DFT results

1. Ta$_{3}$Nb$_{2}$CN$_{4}$ (space group #187): DFT-PBEsol formation enthalpy -1.13 eV/atom
2. VCoGa2 (space group P4/mmm): PET-OMat-S (machine-learned potential) formation enthalpy -0.20 eV/atom
3. ScHfRuCu (space group #216): DFT-r2SCAN formation enthalpy -0.48 eV/atom
4. SrHfPd2 (space group P4/mmm): DFT-HSE06 formation enthalpy -0.71 eV/atom
5. V$_{6}$CO$_{2}$ (space group #162): LAK (remark: doubtful: it includes the strain energy of another functional's geometry) formation enthalpy -1.08 eV/atom
6. CuSbSe (space group #31): PET-OMat-S (machine-learned potential) formation enthalpy -0.08 eV/atom
7. Y$_{3}$Ag$_{4}$InTe$_{8}$ (space group #12): DFT-PBEsol formation enthalpy -0.55 eV/atom
8. CsRhSe2 (space group R3m): DFT-PBEsol formation enthalpy -0.71 eV/atom
9. Ga$_{2}$AlAs$_{3}$ (space group #36): PBEsol+D3 (remark: doubtful: it includes the strain energy of another functional's geometry) formation enthalpy -0.36 eV/atom
10. In$_{2}$AlGa$_{3}$As$_{4}$P$_{2}$ (space group #8): DFT (LDA) (remark: doubtful: it includes the strain energy of another functional's geometry) formation enthalpy -0.29 eV/atom
11. WTaGe$_{2}$Si$_{2}$ (space group #8): DFT-HSE06 (remark: doubtful: it includes the strain energy of another functional's geometry) formation enthalpy -0.23 eV/atom
12. CsZnSbCl$_{6}$ (space group #149): SCAN+rVV10 formation enthalpy -1.42 eV/atom